Simulation summary

Compound & Symmetry & System & Method & Remark & Result \\
\hline
Zr4Ru & R-3m & - & r²SCAN & - & density ρ 7.530 g/cm3; mean NN distance 2.796 Å; a 4.859 Å; c 15.07 Å; avg. 1NN shell distance (Zr site) 3.106 Å \\
AuAl$_8$ intermetallic & #139 & - & BLYP & - & N(E) within ~0.2 eV of E$_F$ 0.332 states/eV per atom \\
YTiF6 & Fm-3m & +0.5% biaxial strain in the (110) plane & r²SCAN & doubtful: the run may have ended in a false, metastable or unconverged electronic or spin state & mean NN distance 1.998 Å; smallest first-neighbour distance of fluorine 1.970 Å; largest F–ligand distance in the first coordination shell 2.184 Å; out-of-plane strain normal to (110) -0.464 % \\
CrCo$_2$Ge Heusler alloy & - & -1.5% biaxial strain in the (110) plane & PET-OMat-S (machine-learned potential) & - & atomic volume 11.6 Å3/atom \\
AlCu$_2$Ga$_4$InLa$_2$ & Pmm2, no. 25 & -0.75% (100) biaxial strain & r²SCAN+D4 & - & N(E) within ~0.2 eV of E$_F$ 0.268 states/eV per atom \\
Ag$_7$Ni$_2$ intermetallic & #69 & - & WC & - & N(E) within ~0.2 eV of E$_F$ 0.552 states/eV per atom \\
silver tin bismuth telluride AgSnBi$_2$Te$_4$ & #10 & - & PET-MAD-S 1.6 (machine-learned potential) & - & lowest ω$_{opt}$(Γ) (< 0 if imaginary) 26.05 cm⁻¹ \\
chromium oxide CrO & #131 & -0.8% biaxial strain in the (001) plane & r²SCAN & doubtful & m$_h$* (harmonic average over directions) 3.666 m_0 \\
Ir$_5$Co$_7$ intermetallic & #156 & - & SevenNet-0 (machine-learned potential) & not the ground state & heat of formation 0.06 eV atom⁻¹ \\
ZrSiTe & - & isolated sheet & LDA & - & lowest ω$_{opt}$(Γ) (< 0 if imaginary) 66.97 cm⁻¹ \\
CuAl2-type FeGe$_2$ & - & - & PBEsol & - & atomic volume 13.8 Å3/atom \\
Sc3S2 & R-3m & - & r²SCAN & - & heat of formation -1.70 eV atom⁻¹ \\